Sn(acac)2 adsorbed on hydroxylated α-Al2O3(0001), with 15.3 bridging OH per nm², coverage 0.73 per nm², intact by HSE06-D3//r2SCAN+rVV10 (remark: not checked against measurements) => E$_{ads}$ (negative for stable adsorption) -1.59 eV
F2 adsorbed on α-cristobalite SiO2(101) with 2.4 OSiMe3 and 2.4 OH per nm², coverage 0.61 per nm², intact by RPBE-D3//r2SCAN+rVV10 (remark: not checked against measurements; one of several forms of this termination; at best metastable, as a reacted form is lower in r2SCAN+rVV10) => E$_{ads}$ (negative for stable adsorption) -0.15 eV
RuCp2 adsorbed on hydroxylated anatase TiO2(001), with 4.7 terminal OH per nm², molecular adsorption, coverage 0.78 nm⁻² by RPBE-D3//r2SCAN+rVV10 (remark: not checked against measurements; the real surface's reconstruction is left out) => E$_{ads}$ (negative for stable adsorption) -0.83 eV
adsorbed SiBr$_{4}$ on unpassivated Si(100) with a p(2×2) buckled-dimer reconstruction, molecular adsorption, coverage 0.85 nm⁻² by RPBE-D3//r2SCAN+rVV10 (remark: the same calculation in r2SCAN+rVV10 missed its lab check; at best metastable, as a reacted form is lower in r2SCAN+rVV10) => E$_{ads}$ (negative for stable adsorption) -0.50 eV
dicobalt hexacarbonyl tert-butylacetylene adsorbed on bare monoclinic HfO2(-111), coverage 0.76 per nm², intact by HSE06-D3//r2SCAN+rVV10 (remark: not checked against measurements; at best metastable, as a reacted form is lower in r2SCAN+rVV10) => E$_{ads}$ (negative for stable adsorption) -2.04 eV
OH adsorbed on hydroxylated monoclinic ZrO2(-111), with 4.5 bridging OH per nm², molecular adsorption, coverage 0.75 nm⁻² by ωB97M-V//r2SCAN+rVV10 (remark: not checked against measurements) => E$_{ads}$ (negative for stable adsorption) -1.35 eV
atomic Cl adsorbed on bare cubic TaN(100), distorted, at an adsorbate coverage of 0.65 per square nanometre by RPBE (remark: the same calculation in r2SCAN+rVV10 missed its lab check; the thin slab distorts; the surface is metastable, as it has a lower form) => E$_{ads}$ (negative for stable adsorption) -3.96 eV, adsorption energy relative to ½ Cl$_{2}$ -2.66 eV
TiF$_{4}$ on Ru(0001)-(1×1)-H with H in fcc hollow sites, molecular adsorption, coverage 0.99 nm⁻² by rev-vdW-DF2 (remark: not checked against measurements) => E$_{ads}$ (negative for stable adsorption) -0.22 eV
TiCl$_{4}$ adsorbed on a bare GaN(10-10) slab, molecular adsorption, coverage 1.01 nm⁻² by rev-vdW-DF2//r2SCAN+rVV10 (remark: not checked against measurements; partly dissociated, with a bond stretched by over 18%) => E$_{ads}$ (negative for stable adsorption) -3.02 eV
SiF$_{4}$ on Si-terminated C54-TiSi$_{2}$(111) by RPBE//rev-vdW-DF2 (remark: the same calculation in rev-vdW-DF2 missed its lab check) => adsorption energy (negative values indicate binding) 0.08 eV, E$_{form}$ (ref. HF(g), SiH$_{4}$(g), H$_{2}$(g)) -4.55 eV
SiMe3(NHSiMe3) adsorbed on bare Co(0001), coverage 0.68 per nm², intact by vdW-DF2 (remark: the same calculation in r2SCAN+rVV10 missed its lab check; at best metastable, as a reacted form is lower in r2SCAN+rVV10) => E$_{ads}$ (negative for stable adsorption) -0.57 eV
Sc(N(CH3)2)3 adsorbed on Sc/Si-terminated ScSi(010) (axes c < a < b) by rev-vdW-DF2 (remark: this method missed its lab check; the program warned about an electronic state) => adsorption energy (negative values indicate binding) -3.82 eV, ΔE$_{form}$ (ref. Sc(s), CH$_{4}$(g), NH$_{3}$(g), H$_{2}$(g)) 0.96 eV
SiH$_{4}$ on unpassivated, bare W(110), molecular adsorption, coverage 0.88 nm⁻² by RPA@PBEsol//r2SCAN+rVV10 (remark: not checked against measurements; the RPA's k-mesh may be too coarse; partly dissociated, with a bond stretched by over 18%; at best metastable, as a reacted form is lower in r2SCAN+rVV10) => E$_{ads}$ (negative for stable adsorption) -2.57 eV
AlMe2(OiPr) adsorbed on β-Si3N4(0001) with 6.0 OH and 6.0 NH per nm², molecular adsorption, coverage 0.67 nm⁻² by HSE06-D3//r2SCAN+rVV10 (remark: not checked against measurements; counts from the monomer, though the vapour can be largely dimers; the surface is metastable, as it has a lower form) => E$_{ads}$ (negative for stable adsorption) -1.70 eV
F2 adsorbed on Ge(100)-(2×1), with one Cl on each dimer atom, coverage 0.78 per nm², intact by RPBE-D3//r2SCAN+rVV10 (remark: not checked against measurements; at best metastable, as a reacted form is lower in r2SCAN+rVV10) => E$_{ads}$ (negative for stable adsorption) -0.06 eV
SiF$_{3}$CH$_{3}$ adsorbate on Ru/Si-terminated RuSi(110) in the CsCl structure by optB88-vdW//rev-vdW-DF2 (remark: the same calculation in rev-vdW-DF2 missed its lab check) => adsorption energy (negative values indicate binding) -0.37 eV, formation energy referenced to gas-phase CH$_{4}$, SiH$_{4}$, HF and H$_{2}$ -4.39 eV
AlMe2(OiPr) adsorbed on amorphous InGaZnO4 with 6.9 OH per nm², molecular adsorption, coverage 0.86 nm⁻² by HSE06-D3//r2SCAN+rVV10 (remark: not checked against measurements; one small patch, and a learned potential made the glass; counts from the monomer, though the vapour can be largely dimers; the surface is metastable, as it has a lower form; a bond of the surface opens) => E$_{ads}$ (negative for stable adsorption) -2.91 eV
C$_{2}$H$_{6}$_ads on molybdenum (321) by rev-vdW-DF2 (remark: this method missed its lab check) => adsorption energy (negative values indicate binding) -0.38 eV, ΔE$_{form}$ (ref. CH$_{4}$(g) and H$_{2}$(g)) 0.34 eV
SF$_{6}$ on wurtzite-type ZnO(10-10) bearing 3.0 singly coordinated OH, 3.0 bridging OH and 3.0 molecular H$_{2}$O per nm², molecular adsorption, coverage 0.75 nm⁻² by HSE06-D3//r2SCAN+rVV10 (remark: not checked against measurements) => E$_{ads}$ (negative for stable adsorption) -0.27 eV
NO adsorbed on OH-terminated 4H-SiC(0001), with one OH on each top Si atom, molecular adsorption, coverage 1.02 nm⁻² by rev-vdW-DF2//r2SCAN+rVV10 (remark: not checked against measurements; an idealized termination) => E$_{ads}$ (negative for stable adsorption) -0.13 eV
HNMe2 adsorbed on Ir(111), with a quarter layer of O in fcc hollows (2×2), molecular adsorption, coverage 0.98 nm⁻² by vdW-DF2 (remark: not checked against measurements) => E$_{ads}$ (negative for stable adsorption) -1.22 eV
hexafluoroacetylacetone (enol) adsorbed on bare Si0.5Ge0.5(100), with buckled dimers (p(2×2)), coverage 0.82 per nm², intact by r2SCAN+rVV10 (remark: this method missed its lab check; one random arrangement of the alloy) => E$_{ads}$ (negative for stable adsorption) -2.57 eV
SiCl2 adsorbed on bare Rh(111), coverage 1.01 per nm², intact by r2SCAN+rVV10 (remark: this method missed its lab check; at best metastable, as a reacted form is lower in r2SCAN+rVV10) => E$_{ads}$ (negative for stable adsorption) -3.97 eV
(3-dimethylaminopropyl)dimethylindium adsorbed on hydroxylated β-Ga2O3(010), with 5.8 terminal OH and 5.8 bridging OH per nm², coverage 0.73 per nm², intact by ωB97M-V//r2SCAN+rVV10 (remark: not checked against measurements; partly dissociated, with a bond stretched by over 18%; a bond of the surface opens) => E$_{ads}$ (negative for stable adsorption) -1.60 eV
HCl on Ni/Si-terminated NiSi(111) with 2.6 preadsorbed Si atoms per nm², 1.16 nm² surface supercell by RPBE//rev-vdW-DF2 (remark: the same calculation in rev-vdW-DF2 missed its lab check on clean surfaces) => adsorption energy (negative values indicate binding) 0.04 eV, change in adsorption energy relative to the clean surface (positive = weaker binding) 0.00 eV
adsorbed Al(CH$_{3}$)Br$_{2}$ on the Al-terminated γ-TiAl(110) surface by rev-vdW-DF2 (remark: this method missed its lab check; some starts fell apart, so it may be short-lived) => adsorption energy (negative values indicate binding) -1.80 eV, ΔE$_{form}$ (ref. Al(s), HBr(g), CH$_{4}$(g), H$_{2}$(g)) -3.31 eV